First-principles data

| crystal | space group | case | functional | remark | mean Fermi speed [10⁵ m/s] |
|---|---|---|---|---|---|
| 4H-gold | P6_3/mmc | uniaxial strain ε = -1.5% along [0001] | PW91 | - | 13.02 |
| MgAg | R-3m | - | r2SCAN+D4 | doubtful | 11.42 |
| WAs | P6_3mc | - | DFT (LDA) | doubtful | 3.571 |
| ZrMoN2 | P-3m1 | +2% biaxial strain in the (11-20) plane | optB86b-vdW | doubtful | 3.243 |